Task: estimate the r²SCAN+rVV10 result for a surface O atom (bonded to Si, and to Hf of the adsorbate; 0.5 Å below the adsorbate-free surface's top heavy atom) beside the adsorbed product of the step O-H* + HfCl4 → O-HfCl3* + HCl on α-quartz SiO2(10-10) with 7.6 vicinal silanols per nm² (coverage 0.76 per nm²) (remark: the product may have lower forms).
Answer: interatomic distance between bonded O and Si atoms 1.60 Å and interatomic distance of the O-Hf bond (substrate to adsorbate) 1.94 Å